DFT results

Formula  System  Functional  Remark  Reaction enthalpy at 298 K [eV]
reaction Ru(CH2CHCHCH2)(PhEt)(g) + 12 HCOOH(g) → Ru(s) + 24 CO(g) + 20 H2(g)  PhEt: ethylbenzene  ωB97M-V with measured sublimation enthalpies  this method missed its lab check  18.28
the reaction Mo(PhMe)2(g) + 14 H2O(g) → Mo(s) + 14 CO(g) + 22 H2(g)  -  CCSD(T) with measured sublimation enthalpies  -  16.37
reaction Co(acac)3(g) + 3/2 SiH3Cl(g) → CoSi(s) + 9/4 CH3CHCHC(CH3)O(g) + 1/2 SiHCl3(g) + 15/4 CO(g) + 7/2 H2(g)  acac: acetylacetonate  ωB97M(2) with measured sublimation enthalpies and rev-vdW-DF2's formation energy of the solid  the same calculation in ωB97M-V missed its lab check  3.50
reaction Ni(iPr-amd)2(g) + Si2H6(g) → NiSi2(s) + 2 CH3CH(CH3)NC(CH3)NC(CH3)CH3(g) + 4 H2(g)  iPr-amd: N,N'-diisopropylacetamidinate  ωB97M-V with measured sublimation enthalpies and rev-vdW-DF2's formation energy of the solid  this method missed its lab check  -0.95
reaction Ir(C2H4)2Cp(g) + 49/4 O2(g) → Ir(s) + 9 CO2(g) + 13/2 H2O(g)  -  CCSD(T) with measured sublimation enthalpies  -  -55.60
reaction Ti(CH3)Cl3(g) + 2 SiCl4(g) + 6 H2(g) → TiSi2(s) + CH4(g) + 11 HCl(g)  -  CCSD(T) with measured sublimation enthalpies and rev-vdW-DF2's formation energy of the solid  -  6.60
reaction Rh(acac)3(g) + 15/2 H2(g) → Rh(s) + 6 CO(g) + 9 CH4(g)  acac: acetylacetonate  ωB97M(2) with measured sublimation enthalpies  the same calculation in ωB97M-V missed its lab check  -2.73
reaction NbCp(CO)4(g) + 2 SiH4(g) → NbSi2(s) + 5/3 CH3CCH(g) + 4 CO(g) + 19/6 H2(g)  -  ωB97M(2) with measured sublimation enthalpies and rev-vdW-DF2's formation energy of the solid  the same calculation in ωB97M-V missed its lab check  2.40